Relaxed structures from a DFT study of the reaction In(CH3)3(g) → In(CH3)2* + CH3* (dissociative adsorption) at the two atoms of one dimer (bare Ge and bare Ge) on otherwise H-covered Ge(001)-2×1

They can include metastable forms and reference structures, such as a clean host or a free molecule. Learned potentials proposed many of the starting structures, and made any amorphous part.

A slab (C3Ge112H55In), relaxed in r2SCAN+rVV10 with the first 64 atoms held:
171
Lattice="16.001 0 0 0 16.001 0 0 0 27.5" pbc="T T F"
H 2 0.829 6
H 6 0.829 6
H 10.001 0.829 6
H 14.001 0.829 6
H 2 3.171 6
H 6 3.171 6
H 10.001 3.171 6
H 14.001 3.171 6
H 2 4.829 6
H 6 4.829 6
H 10.001 4.829 6
H 14.001 4.829 6
H 2 7.171 6
H 6 7.171 6
H 10.001 7.171 6
H 14.001 7.171 6
H 2 8.83 6
H 6 8.83 6
H 10.001 8.83 6
H 14.001 8.83 6
H 2 11.172 6
H 6 11.172 6
H 10.001 11.172 6
H 14.001 11.172 6
H 2 12.83 6
H 6 12.83 6
H 10.001 12.83 6
H 14.001 12.83 6
H 2 15.172 6
H 6 15.172 6
H 10.001 15.172 6
H 14.001 15.172 6
Ge 2 2 7
Ge 6 2 7
Ge 10.001 2 7
Ge 14.001 2 7
Ge 2 6 7
Ge 6 6 7
Ge 10.001 6 7
Ge 14.001 6 7
Ge 2 10.001 7
Ge 6 10.001 7
Ge 10.001 10.001 7
Ge 14.001 10.001 7
Ge 2 14.001 7
Ge 6 14.001 7
Ge 10.001 14.001 7
Ge 14.001 14.001 7
Ge 0 2 8.414
Ge 4 2 8.414
Ge 8.001 2 8.414
Ge 12.001 2 8.414
Ge 0 6 8.414
Ge 4 6 8.414
Ge 8.001 6 8.414
Ge 12.001 6 8.414
Ge 0 10.001 8.414
Ge 4 10.001 8.414
Ge 8.001 10.001 8.414
Ge 12.001 10.001 8.414
Ge 0 14.001 8.414
Ge 4 14.001 8.414
Ge 8.001 14.001 8.414
Ge 12.001 14.001 8.414
Ge 4.029 0 9.821
Ge 7.964 0 9.822
Ge 12.03 0 9.822
Ge 15.969 0 9.823
Ge 4.035 4.001 9.823
Ge 7.968 4.004 9.828
Ge 12.036 4 9.82
Ge 15.976 4 9.82
Ge 4.032 8 9.823
Ge 7.954 8.001 9.824
Ge 12.029 8 9.821
Ge 15.975 8.001 9.821
Ge 4.035 12 9.824
Ge 7.968 11.998 9.827
Ge 12.036 12.001 9.82
Ge 15.976 12.002 9.82
Ge 1.999 0 11.149
Ge 9.997 0 11.145
Ge 2.004 4 11.15
Ge 10.009 3.997 11.15
Ge 9.993 8.001 11.142
Ge 2.004 12.001 11.15
Ge 10.009 12.005 11.149
Ge 2.002 8.001 11.153
Ge 5.995 0 11.32
Ge 13.998 0 11.318
Ge 5.999 4.006 11.33
Ge 14.006 3.991 11.312
Ge 5.99 8.001 11.335
Ge 14 8.001 11.31
Ge 5.999 11.995 11.33
Ge 14.005 12.01 11.312
Ge 2 2 12.512
Ge 9.994 1.997 12.512
Ge 2.005 5.999 12.514
Ge 9.959 6.01 12.518
Ge 2.005 10.002 12.514
Ge 9.96 9.992 12.517
Ge 2 14.001 12.512
Ge 9.994 14.004 12.512
Ge 5.993 1.999 12.782
Ge 14.002 1.998 12.783
Ge 5.998 6.002 12.803
Ge 14.022 5.998 12.761
Ge 5.998 9.999 12.804
Ge 14.022 10.004 12.762
Ge 5.994 14.001 12.782
Ge 14.002 14.003 12.783
Ge 0.117 2 14.071
Ge 3.877 2.003 14.076
Ge 8.11 2.004 14.07
Ge 11.879 1.994 14.066
Ge 11.914 5.948 14.065
Ge 0.121 5.997 14.07
Ge 3.876 6.001 14.087
Ge 8.105 6.063 14.116
Ge 8.106 9.937 14.115
Ge 0.121 10.005 14.07
Ge 3.876 10 14.087
Ge 11.913 10.052 14.063
Ge 0.117 14.002 14.071
Ge 3.877 13.998 14.075
Ge 8.111 13.997 14.07
Ge 11.879 14.006 14.066
Ge 10.97 8 14.959
Ge 0.751 0 15.332
Ge 3.246 0 15.333
Ge 8.743 0 15.33
Ge 11.24 0 15.334
Ge 0.749 3.997 15.334
Ge 3.244 3.999 15.345
Ge 8.714 4.017 15.325
Ge 11.206 3.978 15.334
Ge 0.743 8.001 15.327
Ge 3.235 8 15.345
Ge 0.749 12.004 15.333
Ge 3.244 12.002 15.345
Ge 8.715 11.983 15.325
Ge 11.206 12.022 15.333
Ge 8.57 8 15.611
H 5.865 6.002 16.545
H 5.867 9.998 16.531
H 0.21 -0.001 16.772
H 3.778 0.001 16.776
H 8.212 -0.001 16.774
H 11.78 0 16.774
H 0.2 3.999 16.77
H 3.772 3.99 16.786
H 8.229 3.978 16.781
H 11.777 4.014 16.761
H 0.191 8 16.763
H 3.744 8.001 16.79
H 0.199 12.001 16.77
H 3.772 12.014 16.787
H 8.23 12.021 16.781
H 11.778 11.988 16.76
C 6.003 6.138 17.622
C 6.001 9.868 17.609
H 6.54 5.272 18.011
H 6.534 10.736 17.997
H 5.012 6.169 18.082
In 7.079 8.005 18.051
H 5.008 9.837 18.065
H 9.227 7.112 19.539
H 9.265 8.884 19.491
C 8.616 8.013 19.593
H 8.152 8.051 20.581

A slab (C3Ge112H55In), relaxed in r2SCAN+rVV10 with the first 64 atoms held:
171
Lattice="16.001 0 0 0 16.001 0 0 0 27.5" pbc="T T F"
H 2 0.829 6
H 6 0.829 6
H 10.001 0.829 6
H 14.001 0.829 6
H 2 3.171 6
H 6 3.171 6
H 10.001 3.171 6
H 14.001 3.171 6
H 2 4.829 6
H 6 4.829 6
H 10.001 4.829 6
H 14.001 4.829 6
H 2 7.171 6
H 6 7.171 6
H 10.001 7.171 6
H 14.001 7.171 6
H 2 8.83 6
H 6 8.83 6
H 10.001 8.83 6
H 14.001 8.83 6
H 2 11.172 6
H 6 11.172 6
H 10.001 11.172 6
H 14.001 11.172 6
H 2 12.83 6
H 6 12.83 6
H 10.001 12.83 6
H 14.001 12.83 6
H 2 15.172 6
H 6 15.172 6
H 10.001 15.172 6
H 14.001 15.172 6
Ge 2 2 7
Ge 6 2 7
Ge 10.001 2 7
Ge 14.001 2 7
Ge 2 6 7
Ge 6 6 7
Ge 10.001 6 7
Ge 14.001 6 7
Ge 2 10.001 7
Ge 6 10.001 7
Ge 10.001 10.001 7
Ge 14.001 10.001 7
Ge 2 14.001 7
Ge 6 14.001 7
Ge 10.001 14.001 7
Ge 14.001 14.001 7
Ge 0 2 8.414
Ge 4 2 8.414
Ge 8.001 2 8.414
Ge 12.001 2 8.414
Ge 0 6 8.414
Ge 4 6 8.414
Ge 8.001 6 8.414
Ge 12.001 6 8.414
Ge 0 10.001 8.414
Ge 4 10.001 8.414
Ge 8.001 10.001 8.414
Ge 12.001 10.001 8.414
Ge 0 14.001 8.414
Ge 4 14.001 8.414
Ge 8.001 14.001 8.414
Ge 12.001 14.001 8.414
Ge 4.028 0 9.82
Ge 7.965 0 9.821
Ge 12.031 0 9.822
Ge 15.968 0 9.824
Ge 4.035 4 9.822
Ge 7.97 4.004 9.827
Ge 12.037 4.001 9.821
Ge 15.976 3.999 9.82
Ge 4.032 8 9.822
Ge 7.958 8.001 9.824
Ge 12.028 8 9.823
Ge 15.971 8.001 9.822
Ge 4.035 12 9.823
Ge 7.97 11.998 9.826
Ge 12.037 12.001 9.821
Ge 15.976 12.002 9.82
Ge 1.998 0 11.149
Ge 9.997 0 11.142
Ge 2.003 4 11.15
Ge 9.994 8.001 11.148
Ge 2.004 12.001 11.15
Ge 10.01 3.997 11.152
Ge 2 8 11.15
Ge 10.01 12.005 11.152
Ge 5.994 0 11.316
Ge 13.998 0 11.323
Ge 5.999 4.004 11.325
Ge 14.007 3.991 11.315
Ge 5.992 8.001 11.329
Ge 13.998 8.001 11.317
Ge 6 11.997 11.325
Ge 14.007 12.01 11.315
Ge 1.999 2 12.512
Ge 9.995 1.995 12.509
Ge 2.001 6 12.512
Ge 9.962 6.008 12.525
Ge 2.002 10.001 12.512
Ge 9.963 9.993 12.524
Ge 1.999 14.001 12.512
Ge 9.995 14.006 12.509
Ge 5.995 1.998 12.777
Ge 13.998 2 12.788
Ge 6.001 6 12.792
Ge 14.02 5.995 12.77
Ge 6.002 10.001 12.793
Ge 14.02 10.006 12.77
Ge 5.996 14.003 12.778
Ge 13.998 14.002 12.788
Ge 0.118 2 14.073
Ge 3.88 2 14.072
Ge 8.11 2.001 14.063
Ge 11.873 1.999 14.071
Ge 11.913 5.943 14.08
Ge 0.124 5.999 14.076
Ge 3.88 6.002 14.074
Ge 8.099 6.061 14.115
Ge 8.101 9.94 14.115
Ge 0.125 10.002 14.076
Ge 3.881 9.998 14.074
Ge 11.914 10.057 14.08
Ge 0.118 14.001 14.073
Ge 3.88 14 14.072
Ge 8.11 13.998 14.065
Ge 11.873 14.004 14.069
Ge 10.959 8 14.947
Ge 0.752 0 15.334
Ge 3.248 0 15.333
Ge 8.741 0 15.327
Ge 11.236 0 15.334
Ge 0.754 3.997 15.337
Ge 3.249 4.001 15.334
Ge 8.702 4.013 15.324
Ge 0.753 8.001 15.337
Ge 3.249 8 15.341
Ge 0.754 12.003 15.337
Ge 3.249 12 15.334
Ge 8.705 11.987 15.326
Ge 11.196 3.975 15.353
Ge 11.199 12.028 15.351
Ge 8.553 8 15.611
H 0.215 -0.001 16.775
H 3.783 0.001 16.774
H 8.204 0 16.768
H 11.773 0 16.775
H 0.214 4 16.776
H 3.785 4 16.776
H 8.172 3.965 16.765
H 11.769 3.997 16.776
H 0.208 8 16.774
H 3.785 8.001 16.781
H 0.214 12 16.776
H 3.785 12.002 16.776
H 8.177 12.03 16.768
H 11.774 12.011 16.773
H 10.809 9.843 17.87
H 10.916 6.26 17.991
H 9.467 5.293 18.321
In 8.81 8.009 18.455
H 6.192 8.873 18.539
H 9.406 10.745 18.469
C 10.02 6.186 18.613
H 6.206 7.101 18.59
C 10.003 9.844 18.609
C 6.689 8.002 18.969
H 10.348 6.059 19.648
H 10.466 9.889 19.598
H 6.555 8.033 20.052
